| Crystal | System | Method | Remark | Effective phonon energy (charge +2, along the +2/+1 configuration coordinate) [meV] | Relaxation energy (charge +1, from the geometry of charge +2) [eV] | Huang Rhys factor (charge +1, from the geometry of charge +2) | Effective phonon energy (charge +1, along the +2/+1 configuration coordinate) [meV] | Emission width at 0 K (electron capture at charge +2) [eV] |
|---|---|---|---|---|---|---|---|---|
| baddeleyite-type HfO₂ | Rh-on-Hf substitution (Rh_Hf), net spin 3 μB at charge +2 and 2 μB at charge +1 | DD-r2SCAN | the same atoms are lower as another defect; the spin is unsure; a lower electronic state was found; such values missed their lab check | 27 | 1.24 | 36 | 30 | 0.53 |